When Ge1 Sb2 Se7 (P-1) is calculated with r2SCAN+rVV10, the net spin moment is 0.00 μ_B/atom.